Simulation summary

| crystal | system | theory | remark | result |
|---|---|---|---|---|
| HfCpCl2 adsorbed on Si-terminated HfSi(210) (axes b < c < a) | - | rev-vdW-DF2 | - | net QTAIM charge on the adsorbate -0.07 e; ΔWF on adsorption, 1.07 nm² per adsorbate -0.55 eV; upper end of the adsorbate's harmonic vibrational spectrum 3157 cm⁻¹ |
| I adatom on Ru(0001) with 1.9 MeCp per nm² preadsorbed | 1.59 nm² cell | rev-vdW-DF2 | - | net QTAIM charge on the adsorbate -0.23 e; adsorption-induced work function change -0.04 eV; upper end of the adsorbate's harmonic vibrational spectrum 120 cm⁻¹ |
| AlH(CH₃)₂_ad on the RhAl(110) facet terminated by both Al and Rh and already bearing PF₃ at a surface density of 3.0 nm⁻² | 1.01 nm² cell | rev-vdW-DF2 | - | net QTAIM charge on the adsorbate 0.36 e; adsorption-induced work function change -0.03 eV; upper end of the adsorbate's harmonic vibrational spectrum 3018 cm⁻¹ |
| aniline adsorbed on bare amorphous HfO2 | coverage 0.84 per nm², intact | r2SCAN+rVV10 | one small patch, and a learned potential made the glass | net atoms-in-molecules (Bader) charge on the adsorbate 0.09 e; adsorbate-induced shift of the vacuum level -0.58 eV |
| Ta(CH3O)2(NH2) adsorbed on N-terminated ε-TaN(10-11) | - | rev-vdW-DF2 | - | net QTAIM charge on the adsorbate 0.29 e; ΔWF on adsorption, 1.12 nm² per adsorbate -0.83 eV; upper end of the adsorbate's harmonic vibrational spectrum 3452 cm⁻¹ |
| Al(Me-amd)Cl adsorbed on Al/Cu-terminated θ-CuAl2(101) | Me-amd: N,N'-dimethylacetamidinate | rev-vdW-DF2 | - | net QTAIM charge on the adsorbate 0.32 e; ΔWF on adsorption, 1.41 nm² per adsorbate -0.75 eV; upper end of the adsorbate's harmonic vibrational spectrum 3049 cm⁻¹ |
| Ru(dmbd)(CO)3 adsorbed on Al-terminated RuAl(100) precovered with 1.9 CH3CH(CH2)CH3 per nm² | 1.61 nm² cell, dmbd: 2,3-dimethylbutadiene | rev-vdW-DF2 | - | net QTAIM charge on the adsorbate -1.96 e; adsorption-induced work function change -0.15 eV; upper end of the adsorbate's harmonic vibrational spectrum 3112 cm⁻¹ |
| Co(CO)4 adsorbed on Co/Si-terminated CoSi(100) precovered with 4.3 I per nm² | 1.17 nm² cell | rev-vdW-DF2 | it may split as it lands | net QTAIM charge on the adsorbate -0.45 e; adsorption-induced work function change 0.17 eV; upper end of the adsorbate's harmonic vibrational spectrum 2022 cm⁻¹ |